First-principles data

BaGaAl (P4/nmm), neutral Ga-on-Al antisite, 24-atom cell, from the pure elements
functional: OFR2
remark: doubtful: it includes the strain energy of another functional's geometry
formation energy: -0.08 eV

In4Al4P7As (Pm), neutral aluminum vacancy (V_Al) (site 4 of 4), 32-atom cell, from the pure elements
functional: PET-OMat-S (machine-learned potential)
formation energy: 4.20 eV

KMgAuSe2 (P2/c), neutral oxygen in an interstitial position (O_i), 30-atom cell, from the pure elements
functional: r²SCAN
formation energy: -1.10 eV

IrRh2Al3 (P4/mmm), neutral iridium vacancy (V_Ir), 24-atom cell, from the pure elements
functional: MS-B86bl
remark: doubtful: it includes the strain energy of another functional's geometry
formation energy: 2.07 eV

In2GeSiO7 (Cm), neutral silicon-on-germanium antisite defect (Si_Ge), 44-atom cell, from the pure elements
functional: PET-OMat-S (machine-learned potential)
formation energy: -3.42 eV

Ga5N3P2 (R3m), neutral phosphorus-on-gallium antisite defect (P_Ga) (site 3 of 5), 30-atom cell, from the pure elements
functional: DFT-LDA
remark: doubtful: it includes the strain energy of another functional's geometry
formation energy: 1.34 eV

Mg5NiO6 (C2/m), neutral hydrogen in an interstitial position (H_i), 36-atom cell, from the pure elements
functional: r²SCAN
formation energy: 2.18 eV

Pd3AuSn2Sb6 (R-3), neutral Sb-on-Sn antisite, 24-atom cell, from the pure elements
functional: MS0
remark: doubtful: it includes the strain energy of another functional's geometry
formation energy: -0.27 eV

lanthanum lutetium oxide (LaLuO3) (P6_3/mmc), neutral lutetium vacancy (V_Lu), 30-atom cell, from the pure elements
functional: GGA-PBEsol
formation energy: 13.29 eV

Sr3AsClBr2 (P4/mmm), neutral bromine-on-chlorine antisite defect (Br_Cl), 28-atom cell, from the pure elements
functional: optPBE-vdW
remark: doubtful: it includes the strain energy of another functional's geometry
formation energy: 0.35 eV

ZrAuZn4 (P6/mmm), neutral zinc-on-zirconium antisite defect (Zn_Zr), 36-atom cell, from the pure elements
functional: r2SCAN+SOC
remark: doubtful: it includes the strain energy of another functional's geometry
formation energy: 2.13 eV

SnSi11 (C222), neutral silicon vacancy (V_Si) (site 4 of 5), 24-atom cell, Sn-rich
functional: HSE
remark: doubtful: it includes the strain energy of another functional's geometry
formation energy: 3.86 eV

HfCuGeSi (P4/nmm), neutral germanium vacancy (V_Ge), 32-atom cell, from the pure elements
functional: SevenNet-l3i5 (machine-learned potential)
formation energy: 0.81 eV

CaAuAs (P6_3mc), neutral gold vacancy (V_Au), 24-atom cell, from the pure elements
functional: DFT-LDA
remark: doubtful: it includes the strain energy of another functional's geometry
formation energy: 0.91 eV

La2NiAu3Ge4 (P-4m2), neutral germanium vacancy (V_Ge) (site 2 of 3), 30-atom cell, from the pure elements
functional: r²SCAN
formation energy: 0.27 eV

ScZr2Au6 (C2/m), neutral scandium-on-zirconium antisite defect (Sc_Zr), 27-atom cell, from the pure elements
functional: GGA-PBEsol
formation energy: -0.47 eV

ZrWMo2S8 (P3m1), neutral molybdenum vacancy (V_Mo) (site 1 of 2), 36-atom cell, from the pure elements
functional: PET-OMAD-S (machine-learned potential)
remark: doubtful: it includes the strain energy of another functional's geometry
formation energy: 6.34 eV

ScAuO3 (Cmmm), neutral lithium in an interstitial position (Li_i), 30-atom cell, from the pure elements
functional: MACE-MPA-0 (machine-learned potential)
formation energy: -2.28 eV

NbRh5Si (P4/mmm), neutral rhodium-on-niobium antisite defect (Rh_Nb), 28-atom cell, from the pure elements
functional: GGA-PBEsol
formation energy: 2.80 eV

Sr4Zn3Ga (Pmm2), neutral strontium vacancy (V_Sr) (next to 4 Ga and 3 Zn), 32-atom cell, from the pure elements
functional: r2SCAN+SOC
remark: doubtful: it includes the strain energy of another functional's geometry
formation energy: 1.87 eV

Mg2Pd3Sn2 (R3m), neutral tin vacancy (V_Sn) (11-fold site), 28-atom cell, from the pure elements
functional: HSE
remark: doubtful: it includes the strain energy of another functional's geometry
formation energy: 2.02 eV

Mg2ZrO4 (C2/m), neutral magnesium vacancy (V_Mg), 42-atom cell, from the pure elements
functional: MACE-MPA-0 (machine-learned potential)
formation energy: 6.36 eV

CaMgGe (P31m), neutral Ge vacancy (next to 3 Ca and 6 Mg), 27-atom cell, from the pure elements
functional: PET-OMat-S (machine-learned potential)
formation energy: 2.15 eV

GaAlSe3, neutral aluminum-on-gallium antisite defect (Al_Ga) in a sheet, 30-atom cell, from the pure elements
functional: r²SCAN
formation energy: -0.75 eV

Hf6ZrNbN8 (Cm), neutral nitrogen vacancy (V_N) (site 7 of 8), 48-atom cell, from the pure elements
functional: r²SCAN
formation energy: 3.37 eV

NbW2ReSe8 (Imm2), neutral Re-on-W antisite, 24-atom cell, from the pure elements
functional: r2SCAN+rVV10
remark: doubtful: it includes the strain energy of another functional's geometry
formation energy: 1.43 eV

GaBAs2 (P3m1), neutral boron-on-arsenic antisite defect (B_As) (site 2 of 6), 48-atom cell, from the pure elements
functional: HSE
remark: doubtful: it includes the strain energy of another functional's geometry
formation energy: 3.50 eV

YPt2Ge (P63/mmc), neutral Pt vacancy, 32-atom cell, from the pure elements
functional: BLYP
remark: doubtful: it includes the strain energy of another functional's geometry
formation energy: 0.88 eV

Mg2NiCu3 (R-3m), neutral Cu vacancy, 24-atom cell, from the pure elements
functional: rMS-RPBEl
remark: doubtful: it includes the strain energy of another functional's geometry
formation energy: 1.26 eV

Cd4Zn3S6Se (R3m), neutral sulfur vacancy (V_S) (site 5 of 6), 42-atom cell, from the pure elements
functional: optPBE-vdW
remark: doubtful: it includes the strain energy of another functional's geometry
formation energy: 3.58 eV

K2TlSbCl6 (R3), neutral potassium vacancy (V_K) (site 1 of 2), 30-atom cell, from the pure elements
functional: r2SCAN+D3(BJ)
formation energy: 4.33 eV

Mg2Nb2O7 (P-1), neutral magnesium-on-niobium antisite defect (Mg_Nb) (6-fold site), 44-atom cell, from the pure elements
functional: r2SCAN+D3(BJ)-ATM
formation energy: 8.16 eV